{"compound": "K2Sn2O3", "space_group": "I2_13, No. 199", "method": "hybrid DFT (HSE06)", "computed Eg^dir [eV]": 1.89}
{"compound": "LiMnSb", "space_group": "F-43m", "method": "hybrid DFT (HSE06)", "computed Eg^dir [eV]": 1.47}
{"compound": "Cs2Na3(CN2)2(N3)", "space_group": "Fmm2, No. 42", "method": "DFT (r2SCAN)", "computed Eg^dir [eV]": 3.22}
{"compound": "HgNbO3", "space_group": "P21/c", "method": "hybrid DFT (HSE06)", "computed Eg^dir [eV]": 3.11}